Computed values

Ti3MoRh (space group Cmcm); PET-MAD-S 1.6 (machine-learned potential); bulk modulus: 147 GPa
hexagonal GaTa$_4$C$_3$ (space group No. 194); HSE06; bulk modulus: 259 GPa
rhombohedral ZnCd$_4$O$_5$ (space group No. 160); MACE-MPA-0 (machine-learned potential); bulk modulus: 93 GPa
orthorhombic Sn$_2$ZrHf$_5$Ge (space group No. 38); SevenNet-0 (machine-learned potential); bulk modulus: 110 GPa
rhombohedral Bi$_3$In$_3$Se$_8$ (space group No. 166); PET-OMAD-S (machine-learned potential); bulk modulus: 48 GPa
tetragonal Ni$_5$Pd$_4$ (space group No. 139); MEAM (force field); bulk modulus: 188 GPa
rhombohedral Sr$_2$SeBr$_2$ (space group No. 166); PET-OMat-S+D3(BJ) (machine-learned potential); bulk modulus: 21 GPa
tetragonal PdCoTiZr (space group No. 99); EAM (force field) (remark: doubtful: it relaxed to a cell whose proportions differ from the given one's by over 8%); bulk modulus: 145 GPa
rhombohedral Co$_3$VZr$_2$ (space group No. 166); HSE06; bulk modulus: 188 GPa
monoclinic AlTi$_8$Sb$_2$ (space group No. 12); PBEsol; bulk modulus: 113 GPa
tetragonal InZnLa$_6$ (space group No. 139); PBEsol; bulk modulus: 35 GPa
cubic Rh$_{12}$NbTa$_3$ (space group No. 229); MACE-MPA-0 (machine-learned potential); bulk modulus: 280 GPa